Simulation summary

Al1 B1 Li2 O6 Zr1 (R3m, No. 160) by GGA-PBE => ΔHf -2.44 eV atom⁻¹
Pb3Sn3WO12 (R3) by DFT-LDA (remark: doubtful: it includes the strain energy of another functional's geometry) => ΔHf -1.82 eV atom⁻¹